Task: estimate the r²SCAN-D4//ωB97X-D3(BJ) result for the gas-phase silylation Ni(CH2CHCH2)Cp + Si2Cl6 → Ni(SiCl3)Cp + SiCl3CH2CHCH2 (remark: not checked against measurements; a far lower saddle may exist).
Answer: ΔHTS (298 K, singlet, step 2 of 2, vs. separated reactants) 36.9 kJ mol⁻¹

Task: estimate the r²SCAN-D4//ωB97X-D3(BJ) result for the vapor-phase conversion of IrF₆ and In(CH₃)₃ into Ir(CH₃)F₅ and In(CH₃)₂F by exchange of ligands (remark: not checked against measurements; DFT didn't confirm the whole path; strong spin-orbit coupling is left out).
Answer: transition-state enthalpy at 298 K relative to the separated reactants, quartet path, step 2 of 2 -82.0 kJ mol⁻¹

Task: estimate the r²SCAN-D4//ωB97X-D3(BJ) result for the gas-phase silylation Rh(hfac)(CO)2 + SiH2Cl2 → Rh(SiHCl2)(CO)2 + Hhfac (Hhfac: hexafluoroacetylacetone (enol), hfac: hexafluoroacetylacetonate) (remark: not checked against measurements).
Answer: ΔHTS (298 K, singlet, step 1 of 2, vs. separated reactants) 38.2 kJ mol⁻¹

Task: estimate the r²SCAN-D4//ωB97X-D3(BJ) result for the gas-phase oxidative addition Rh(MeCp) + PH3 → RhH(MeCp)(PH2) (remark: the same calculation in ωB97M-V missed its lab check on activation energies).
Answer: enthalpy change from the isolated reactants to the transition state of step 2 of 2 on the S = 1 surface at 298 K -171.3 kJ mol⁻¹

Task: estimate the ωB97M-V//ωB97X-D3(BJ) result for the gas-phase ligand exchange VOCl3 + Al(N(CH3)2)3 → VO(N(CH3)2)Cl2 + Al(N(CH3)2)2Cl (remark: not checked against measurements; one step's saddle wasn't found in DFT).
Answer: ΔHTS (298 K, singlet, step 1 of 2, vs. separated reactants) -44.9 kJ mol⁻¹

Task: estimate the PW6B95-D3(BJ)//ωB97X-D3(BJ) result for the gas-phase ligand exchange TaH3Cp2 + AlCl3 → TaH3CpCl + AlCpCl2 (remark: not checked against measurements).
Answer: ΔHTS (298 K, singlet, step 2 of 2, vs. separated reactants) 72.0 kJ mol⁻¹

Task: estimate the ωB97M-V//ωB97X-D3(BJ) result for the gas-phase protolysis Ti(N(CH3)2)3Cp + HI → Ti(N(CH3)2)2CpI + HN(CH3)2 (remark: this method missed its lab check on activation energies).
Answer: ΔHTS (298 K, singlet, step 2 of 2, vs. separated reactants) -96.3 kJ mol⁻¹

Task: estimate the PW6B95-D3(BJ)//ωB97X-D3(BJ) (ωB97X-V for some structures) result for the gas-phase oxidative-addition pathway from RuCl₄ + N₂H₄ to Ru(NH₂)₂Cl₄ (remark: the same calculation in ωB97M-V missed its lab check on activation energies; DFT didn't confirm the whole path; a ground state's spin is unsure; spin-contaminated; a lower saddle may exist).
Answer: ΔHTS (298 K, singlet, step 1 of 2, vs. separated reactants) -80.5 kJ mol⁻¹

Q: What does PBE0-D3(BJ)//ωB97X-D3(BJ) give for the gas-phase ligand exchange MoCp2Cl2 + AlCl3 → MoCpCl3 + AlCpCl2 (remark: not checked against measurements; spin-contaminated)?
A: The ΔHTS (298 K, singlet, step 2 of 2, vs. separated reactants) is 63.4 kJ mol⁻¹.

Task: estimate the ωB97M-V//ωB97X-D3(BJ) result for the gas-phase ligand exchange NbH3Cp2 + AlCl3 → NbH3CpCl + AlCpCl2 (remark: not checked against measurements).
Answer: ΔHTS (298 K, singlet, step 2 of 2, vs. separated reactants) 52.6 kJ mol⁻¹

Q: What does PW6B95-D3(BJ)//ωB97X-D3(BJ) give for the gas-phase oxidative addition Rh(MeCp) + CH4 → RhH(MeCp)(CH3) (remark: the same calculation in ωB97M-V missed its lab check on activation energies; DFT didn't confirm the whole path)?
A: The enthalpy change from the isolated reactants to the transition state of step 2 of 2 on the S = 1 surface at 298 K is 27.9 kJ mol⁻¹.

Q: What does r²SCAN-D4//ωB97X-D3(BJ) give for the gas-phase oxidative addition RuCl2(CO)2 + HI → RuHCl2I(CO)2 (remark: the same calculation in ωB97M-V missed its lab check on activation energies; one step's saddle wasn't found in DFT)?
A: The ΔHTS (298 K, singlet, step 1 of 2, vs. separated reactants) is 81.2 kJ mol⁻¹.